crystal & space group & case & method & result \\
\hline
silicon(IV) sulfide & P4$_{2}$/nmc, No. 137 & two-dimensional (2D) nanosheet, 3-layer-thick film & RPBE+D3 & electron affinity χ 3.96 eV \\
wurtzite magnesium monosulfide & P6$_{3}$mc, No. 186 & arsenic dopant on a sulfur site, doped with 4.17% arsenic & DFT (PBEsol) & calculated widest DOS gap near the Fermi level E$_{F}$ 2.154 eV; calculated HOMO-LUMO energy gap ΔE$_{HL}$ 0.352 eV \\